Simulation summary

We ran PBEsol+SOC on Mg<sub>3</sub>PbSSe<sub>2</sub>Te in Cm (remark: doubtful: it includes the strain energy of another functional's geometry) and found that its formation energy is -0.9 eV per atom.

We ran PBEsol on CdSSe<sub>3</sub>Sn<sub>3</sub> in R3m and found that its formation energy is -0.5 eV per atom.

We ran rMS-RPBEl on I<sub>6</sub>K<sub>3</sub>Y in R-3 and found that its formation energy is -1.5 eV per atom.

When Cl<sub>3</sub>CsSn in I4/mcm is calculated with PBEsol, the formation energy is -1.5 eV per atom.

When Al<sub>3</sub>AsIn<sub>3</sub>N<sub>4</sub>Sb in Cm is calculated with optB88-vdW (remark: doubtful: it includes the strain energy of another functional's geometry), the formation energy is -0.4 eV per atom.

When wurtzite LaN is calculated with HSE06 (remark: doubtful: it includes the strain energy of another functional's geometry), the formation energy is -1.4 eV per atom. When LaN (Fm-3m) is measured, the formation enthalpy is -71 kcal/mol (298 K).

We ran HSE06 on CaGa<sub>4</sub>La in Imm2 and found that its formation energy is -0.6 eV per atom.

We ran LAK on ordered Cs<sub>0.75</sub>Rb<sub>0.25</sub>Te in Pm (remark: doubtful: it includes the strain energy of another functional's geometry) and found that its formation energy is -1.0 eV per atom.

We ran HSE06 on CoMn<sub>2</sub>Zn in P4mm and found that its formation energy is 0.0 eV per atom.

When Hf<sub>2</sub>N<sub>2</sub>Se in P-3m1 is calculated with PET-MAD-S 1.6 (machine-learned potential), the formation energy is -1.9 eV per atom.

We ran r2SCAN+rVV10 on GeI<sub>2</sub>SeSr<sub>4</sub> in P2/m (remark: doubtful: it includes the strain energy of another functional's geometry) and found that its formation energy is -1.7 eV per atom.

When As<sub>3</sub>In<sub>6</sub>N<sub>2</sub>P in P3m1 is calculated with MACE-MPA-0 (machine-learned potential), the formation energy is 0.0 eV per atom.

We ran MACE-MPA-0 (machine-learned potential) on Mg<sub>3</sub>STe<sub>3</sub>Zn in R3m and found that its formation energy is -0.9 eV per atom.

When MoN<sub>4</sub>TiZr<sub>2</sub> in I4/mmm is calculated with PBEsol, the formation energy is -1.5 eV per atom.

We ran r2SCAN on Al<sub>5</sub>RuTi in P4/mmm and found that its formation energy is -0.5 eV per atom.

We ran HSE06 on HfRhZr<sub>2</sub> in P4/mmm and found that its formation energy is -0.5 eV per atom.